Simulation summary

Task: estimate the r2SCAN result for TiReS3Te in P3m1.
Answer: density of states within about 0.2 eV of the Fermi level 0.674 states/eV per atom

Task: estimate the PBE+D3(BJ) result for GeHg2SnO5 in P3m1 (at p = 3 GPa).
Answer: density of states within about 0.2 eV of the Fermi level 0.191 states/eV per atom